First-principles data

Q: What does r²SCAN + spin-orbit coupling give for MnP-type IrSi [Pnma] (r2SCAN structure, axes b < a < c) (remark: the lattice has imaginary phonons at 295 K in one or more functionals)?
A: The areal ballistic conductance for transport normal to the (111) plane is 0.563 ×10¹⁵ S/m².

Task: estimate the TASK result for bcc elemental tantalum (remark: not checked against measurements).
Answer: areal ballistic conductance for transport normal to the (001) plane 1.74 ×10¹⁵ S/m², areal ballistic conductance for transport normal to the (110) plane 1.68 ×10¹⁵ S/m², areal ballistic conductance for transport normal to the (111) plane 1.68 ×10¹⁵ S/m² and average Sharvin conductance per unit area over all plane orientations 1.70 ×10¹⁵ S/m²

Task: estimate the r²SCAN + spin-orbit coupling result for orthorhombic platinum monosilicide [Pnma, no. 62] (remark: not checked against measurements; the lattice has imaginary phonons at 295 K in one or more functionals).
Answer: areal ballistic conductance for transport normal to the (001) plane 0.393 ×10¹⁵ S/m², areal ballistic conductance for transport normal to the (100) plane 0.450 ×10¹⁵ S/m², areal ballistic conductance for transport normal to the (010) plane 0.400 ×10¹⁵ S/m², areal ballistic conductance for transport normal to the (110) plane 0.423 ×10¹⁵ S/m², areal ballistic conductance for transport normal to the (101) plane 0.449 ×10¹⁵ S/m² and areal ballistic conductance for transport normal to the (011) plane 0.416 ×10¹⁵ S/m²

Task: estimate the r²SCAN + spin-orbit coupling result for Ca3Ir4Si4 [I-43m] (r2SCAN structure).
Answer: areal ballistic conductance for transport normal to the (001) plane 0.205 ×10¹⁵ S/m², areal ballistic conductance for transport normal to the (110) plane 0.212 ×10¹⁵ S/m² and areal ballistic conductance for transport normal to the (111) plane 0.214 ×10¹⁵ S/m²

Task: estimate the LAK result for the calcium iridium boride CaIr2B2 [Fddd, no. 70] (r2SCAN-relaxed structure, a < b < c).
Answer: areal ballistic conductance for transport normal to the (111) plane 0.179 ×10¹⁵ S/m²

Task: estimate the r²SCAN + spin-orbit coupling result for the Ba-Al compound Ba3Al5 [P6_3/mmc, no. 194] (relaxed using the r2SCAN functional).
Answer: areal ballistic conductance for transport normal to the (0001) plane 0.242 ×10¹⁵ S/m², areal ballistic conductance for transport normal to the (10-10) plane 0.185 ×10¹⁵ S/m², areal ballistic conductance for transport normal to the (11-20) plane 0.187 ×10¹⁵ S/m² and areal ballistic conductance for transport normal to the (10-11) plane 0.206 ×10¹⁵ S/m²

Q: What does r²SCAN + spin-orbit coupling give for the sodium palladium hydride NaPd3H2 [Cmmm, no. 65] (structure optimized with r2SCAN, axes chosen so that b > a > c)?
A: The areal ballistic conductance for transport normal to the (111) plane is 0.569 ×10¹⁵ S/m².

Task: estimate the PBEsol result for the Nb-Rh compound NbRh [P2/m, no. 10] (remark: not checked against measurements; the lattice has imaginary phonons at 295 K in one or more functionals).
Answer: areal ballistic conductance for transport normal to the (001) plane 0.780 ×10¹⁵ S/m², areal ballistic conductance for transport normal to the (100) plane 1.06 ×10¹⁵ S/m², areal ballistic conductance for transport normal to the (010) plane 1.04 ×10¹⁵ S/m², areal ballistic conductance for transport normal to the (110) plane 1.11 ×10¹⁵ S/m², areal ballistic conductance for transport normal to the (101) plane 0.919 ×10¹⁵ S/m² and areal ballistic conductance for transport normal to the (011) plane 1.03 ×10¹⁵ S/m²

Task: estimate the HSE06 result for LaSn [Cmcm] (r2SCAN structure, axes c < a < b).
Answer: areal ballistic conductance for transport normal to the (111) plane 0.385 ×10¹⁵ S/m²

Task: estimate the r²SCAN + spin-orbit coupling result for the Nb-Ir compound NbIr [Pmma, no. 51] (remark: not checked against measurements; the lattice has imaginary phonons at 295 K in one or more functionals).
Answer: areal ballistic conductance for transport normal to the (001) plane 0.782 ×10¹⁵ S/m², areal ballistic conductance for transport normal to the (100) plane 0.628 ×10¹⁵ S/m², areal ballistic conductance for transport normal to the (010) plane 0.949 ×10¹⁵ S/m², areal ballistic conductance for transport normal to the (110) plane 0.951 ×10¹⁵ S/m², areal ballistic conductance for transport normal to the (101) plane 0.786 ×10¹⁵ S/m² and areal ballistic conductance for transport normal to the (011) plane 0.972 ×10¹⁵ S/m²

Task: estimate the PBEsol result for Nb2CP [P63/mmc] (r2SCAN structure).
Answer: areal ballistic conductance for transport normal to the (0001) plane 0.645 ×10¹⁵ S/m², areal ballistic conductance for transport normal to the (10-10) plane 0.595 ×10¹⁵ S/m², areal ballistic conductance for transport normal to the (11-20) plane 0.589 ×10¹⁵ S/m² and areal ballistic conductance for transport normal to the (10-11) plane 0.599 ×10¹⁵ S/m²

Q: What does HSE06 give for the lithium calcium germanide LiCa2Ge3 [Pnnm, no. 58] (structure optimized with r2SCAN, axes chosen so that b > a > c)?
A: The areal ballistic conductance for transport normal to the (111) plane is 0.269 ×10¹⁵ S/m².

Task: estimate the r²SCAN + spin-orbit coupling result for the niobium nickel phosphide NbNiP2 [Pnma, no. 62] (DFT-r2SCAN optimised structure, b0 < a0 < c0).
Answer: areal ballistic conductance for transport normal to the (111) plane 0.295 ×10¹⁵ S/m²

Task: estimate the r²SCAN + spin-orbit coupling result for hexagonal Laves phase ScRu2 (remark: not checked against measurements).
Answer: areal ballistic conductance for transport normal to the (0001) plane 0.893 ×10¹⁵ S/m², areal ballistic conductance for transport normal to the (10-10) plane 0.566 ×10¹⁵ S/m², areal ballistic conductance for transport normal to the (11-20) plane 0.583 ×10¹⁵ S/m², areal ballistic conductance for transport normal to the (10-11) plane 0.684 ×10¹⁵ S/m² and average Sharvin conductance per unit area over all plane orientations 0.717 ×10¹⁵ S/m²

Task: estimate the LAK result for the Pd-Ga compound Pd2Ga [Pnma, no. 62] (DFT-r2SCAN optimised structure, b0 < a0 < c0).
Answer: areal ballistic conductance for transport normal to the (001) plane 0.649 ×10¹⁵ S/m², areal ballistic conductance for transport normal to the (100) plane 0.448 ×10¹⁵ S/m², areal ballistic conductance for transport normal to the (010) plane 0.620 ×10¹⁵ S/m², areal ballistic conductance for transport normal to the (110) plane 0.572 ×10¹⁵ S/m², areal ballistic conductance for transport normal to the (101) plane 0.524 ×10¹⁵ S/m² and areal ballistic conductance for transport normal to the (011) plane 0.658 ×10¹⁵ S/m²

Q: What does r2SCAN give for nickel monotelluride (NiTe) [R-3m, no. 166] (relaxed using the r2SCAN functional) (remark: without dispersion, so weakly bound layers or chains may lie too far apart)?
A: The areal ballistic conductance for transport normal to the (0001) plane is 0.492 ×10¹⁵ S/m², the areal ballistic conductance for transport normal to the (10-10) plane is 0.693 ×10¹⁵ S/m², the areal ballistic conductance for transport normal to the (11-20) plane is 0.681 ×10¹⁵ S/m² and the areal ballistic conductance for transport normal to the (10-11) plane is 0.684 ×10¹⁵ S/m².